Formula  Space group  System  Method  Remark  Most positive thermodynamically stable charge state [e]  Lowest stable net charge [e]
ordered AlSb₀.₁₂₅As₀.₈₇₅  F4̄3m  Sb-site B, chemically ordered alloy  DD-RSH-CAM  a further charge may be stable  0.00  -2